Computed values

* Ga substituting for Ta in amorphous Ir45Ta55, site-averaged: r2SCAN meta-GGA (remark: not checked against measurements; a learned potential made the glass; some hops end in hardly any well; only 2 sites gave a value; sites were chosen for an easy hop of the host's atom) hopping barrier to a neighbouring vacant Ta site 0.13 eV